DFT results

Compound	Method	Remark	Segregation energy referenced to the solute's lowest-energy site in bulk Rh (negative values favor segregation) [eV]
Mg diffusion along the Σ5 (210)[001] symmetric tilt grain boundary in fcc Rh	RPBE	the same calculation in r2SCAN missed its lab check	-0.46